Calculated properties

HCHO adsorbed on Ru(0001) precovered with 1.9 (Cp) per nm², 1.59 nm² cell | rev-vdW-DF2 | adsorbate net charge from Bader charge analysis: -0.63 e | ΔΦ_ads: 0.02 eV | highest adsorbate normal-mode frequency (harmonic approximation): 2443 1/cm
amorphous 1:4:1 indium-gallium-zinc oxide, O atom (bonded to 2 In and 2 Ga; 3.39 Å from the defect) at an O vacancy (charge 0; the missing O was bonded to 3 In and 1 Ga; nearest metals Ga at 1.6 Å, In at 1.8 Å, In at 2.6 Å, In at 2.7 Å and Ga at 3.2 Å) | HSE06 on r2SCAN geometries (remark: such values missed their lab check; a learned potential made the glass) | C_Q(¹⁷O): -2.50 MHz
a shorted capacitor of polar (Pca21) HfO2 (001) between W(110) electrodes, 8 cation planes thick, bcc W strained to fit the film, abrupt single-domain model, polarization counted from cubic fluorite, with 1/2 O added and 1/2 H added for each outermost cation at its top interface, polarized toward the top interface | RPBE on r2SCAN+rVV10 geometries (remark: not checked against measurements) | out-of-plane electric field in the film (negative when opposite to the polarization): 1.5 MV/cm
Zn(Me-amd)(C2H5) dissociation on Co(0001) (Zn(Me-amd)(C2H5)* → Zn(Me-amd)* + C2H5*), Me-amd: N,N'-dimethylacetamidinate | RPBE//rev-vdW-DF2 (remark: an earlier saddle may be higher; a reactant or product has no intact minimum) | transition-state level on the energy profile, with the gas-phase reactant as zero: 1.54 eV
hexagonal gallium nitride, Zn–Li complex (Zn_Ga–Li_Ga), M_tot = 2 μ_B at q = +1, M_tot = 1 μ_B at q = 0 | HSE06 + one-dimensional multiphonon theory (remark: from an extrapolated curve; such values missed their lab check badly, and real capture can be far faster) | hole trapping cross-section at room temperature, direct multiphonon mechanism, trap charge 0 before capture: 3.6e-16 cm² | hole trapping cross-section at 150 K, direct multiphonon mechanism, trap charge 0 before capture: 4.7e-16 cm² | hole trapping cross-section at 450 K, direct multiphonon mechanism, trap charge 0 before capture: 3.1e-16 cm² | direct multiphonon hole capture coefficient at room temperature for the defect in charge state 0: 3.6e-09 cm³/s | activation energy of the hole capture cross section near 300 K for charge state 0: -0.01 eV
rutile GeO2 (P42/mnm), Cr on Ge's site, charge +1, spin 1/2, about D2h symmetry, nucleus: Cr with 6 O at 1.84 to 1.88 Å, part of the defect and with the most spin | r2SCAN on HSE06 geometries (remark: transition-metal guests' couplings missed their lab check; the orbital term is left out, and may be large; in a test radical the isotropic part was over 25% off the all-electron value) | b(⁵³Cr) (hyperfine convention A∥ = a_iso + 2b): 22.7 MHz
polar orthorhombic (Pca21) Hf0.5Zr0.5O2 with Si on 3.12% of the cation sites and Ce on 3.12% of the cation sites, stress-free, one quasi-random Hf15Zr15SiCeO64 cell | r2SCAN (remark: not checked against measurements) | ε_∞ (mean): 4.92
β-Si3N4(0001) with 6.0 NH2 and 6.0 NH per nm², band of the antisymmetric N-H stretch of weakly hydrogen-bonded NH2 bonded to Si (5 modes per cell) at the reacting site before the step Ru(dmbd)(CO)3 → Ru(dmbd)(CO)2* + CO (dmbd = 2,3-dimethylbutadiene), 1.5 nm² cell | rev-vdW-DF2 (remark: not checked against measurements) | surface-normal component of the infrared intensity per cell: 18 km/mol
ZrSi2 (Cmcm), Au migration by the interstitial mechanism, axes c < a < b | optB86b-vdW on r2SCAN geometries (remark: not checked against measurements) | activation energy for migration in the [100] direction: 1.54 eV | migration energy in the (010) plane: 1.73 eV | E_m (3D), upper bound: 3.79 eV | transition-state solution energy of Au, highest saddle, vs. elemental bulk Au: 3.58 eV
elementary step cyclo[CCCH2CH2CCCHCH]* → cyclo[CCCH2CHCCCHCH]* + H* on the Ir(100) surface | rev-vdW-DF2 (remark: this method missed its lab check) | forward barrier E_a,fwd, referenced to the adsorbed reactant: 0.92 eV
amorphous ternary oxide containing gallium and zinc in a mole ratio of 1 to 2, Zn atom (bonded to 4 O; 3.63 Å from the defect) at an O vacancy (charge +2; the missing O was bonded to 2 Ga and 1 Zn; nearest metals Zn at 2.8 Å, Ga at 2.9 Å, Ga at 3.0 Å, Zn at 3.0 Å and Ga at 3.3 Å) | HSE06 on r2SCAN geometries (remark: such values missed their lab check; a learned potential made the glass; includes a lasting rearrangement of the glass) | ⁶⁷Zn quadrupolar coupling constant C_Q: 23.0 MHz
gaseous Ta(NtBu)F2, name: (tert-butylimido)difluorotantalum | G0W0@ωB97X-D3(BJ)//ωB97X-D3(BJ) (remark: not checked against measurements) | negative of the energy of occupied level 7 relative to vacuum, counted from the highest, degenerate levels grouped: 14.0 eV | negative of the energy of occupied level 8 relative to vacuum, counted from the highest, degenerate levels grouped: 14.8 eV | negative of the energy of occupied level 9 relative to vacuum, counted from the highest, degenerate levels grouped: 14.9 eV | negative of the energy of occupied level 10 relative to vacuum, counted from the highest, degenerate levels grouped: 15.2 eV | negative of the energy of occupied level 11 relative to vacuum, counted from the highest, degenerate levels grouped: 15.3 eV | negative of the energy of occupied level 12 relative to vacuum, counted from the highest, degenerate levels grouped: 15.3 eV
CH2OH(ads) on Rh(211) at a preadsorbed hfac coverage of 1.7 nm⁻², 1.78 nm² cell, hfac: hexafluoroacetylacetonate | r2SCAN+rVV10//rev-vdW-DF2 (remark: the same calculation in rev-vdW-DF2 missed its lab check on clean surfaces; the layer has a lower arrangement that the search missed; the search may have missed a lower arrangement of the layer; the slab's lower magnetic state isn't used; the clean surface's cell may differ in width) | change in adsorbate binding energy from the clean surface (positive = weakened, negative = strengthened): -0.12 eV
hydroxylated α-Al2O3(0001) slab bearing 15.3 bridging OH per square nanometer of surface, band of the rock of CH3 bonded to C (mixed with the C-C stretch of CH3 bonded to C; 2 modes per cell) at the reacting site after the step O-H* + Ru(EtCp)2 → O-Ru(EtCp)* + EtCpH, lateral cell size 1.4 nm² | PBEsol (remark: such values missed their lab check in r2SCAN+rVV10; the product may have lower forms) | intensity-weighted mean harmonic frequency: 1049 1/cm
interstitial F at the coincidence interface of tetragonal MoSi2(110) with N-terminated WC-type TaN(0001), one solute atom per 0.71 nm², matched at 4:9 surface cells, rotated by 0.1°, TaN strained by 2.8% and 2.5% | RPBE (remark: the same calculation in r2SCAN missed its lab check; an idealized interface, with no sites tried inside the TaN; the fracture surfaces are metastable) | change in Griffith work of interfacial separation per solute atom (Rice-Wang, negative if embrittling), solute on the TaN fracture surface: -3.33 eV
the reaction Ni(tmeda)Cl2* + H* → Ni(tmeda)Cl* + HCl* on Al-terminated Ni2Al3(10-11), tmeda: tetramethylethylenediamine | harmonic transition-state theory on rev-vdW-DF2 (remark: this method missed its lab check on barriers; the path may rise further; only an estimate, as no saddle converged) | 200 °C forward rate constant per site at unit coverages, log10(k/s⁻¹): -17.2 | 300 °C forward rate constant per site at unit coverages, log10(k/s⁻¹): -11.6 | 400 °C forward rate constant per site at unit coverages, log10(k/s⁻¹): -7.7 | lg(k_rev/s⁻¹) at 300 °C, site-normalised, unit coverages: 1.2